Calculations on the (010) surface of Sn5Se7 (No. 12) (terminated by Sn5Se7 over Sn5Se7) with r2SCAN+rVV10 yield a scalar surface stress ½ Tr f (positive if tensile) of 0.8 N/m.